Simulation summary

With DFT (PBEsol), we obtain for wurtzite magnesium selenide ((0001) in-plane biaxial strain of +2%, no out-of-plane cell relaxation) (remark: without LO-TO splitting) a top zone-centre optical mode of 272 cm-1.